| formula | symmetry | method | result |
|---|---|---|---|
| In₂AlN₃ | P3m1 | AM05 | volume 13.8 Å³/atom |
| RhAsTe | P2₁3 | r2SCAN meta-GGA | shear modulus (Hill average) 84.33 GPa; Young's modulus (Hill average) 207.8 GPa; elastic constant C11 275.8 GPa; elastic constant C12 55.68 GPa; elastic constant C44 70.50 GPa |
| ScAuS₂ | P3m1 | HISS+SOC | calculated band gap 2.63 eV |
| Ti₃VC₂Sn₂ | P3m1 | r2SCAN meta-GGA | volume 14.5 Å³/atom |